{"formula": "TiCo3Al2", "sg": "Cmmm", "xc": "PBEsol", "near-Fermi-level density of states (DOS, window half-width ≈ 0.4 eV) [states/eV per atom]": 0.585, "spin polarisation of the electronic states near the Fermi level [%]": 19.31, "G_Hill [GPa]": 87.32, "E_Hill [GPa]": 226.7, "highest spin moment of any atom [μ_B]": 0.352, "polycrystalline Poisson's ratio ν (Hill average)": 0.298}